Crystal	System	Theory	Remark	Segregation energy from its most stable site in bulk CoSi2 (negative if bound) [eV]
interstitial C at the asymmetric 61.9° grain boundary (1 -5 5)/(-7 -1 1) (Σ17) in fluorite CoSi2	site ranked 76 of 107 from the most stable by a learned potential, 0.99 solute atoms per nm²	r²SCAN	not checked against measurements; may depend on the cell's size	1.31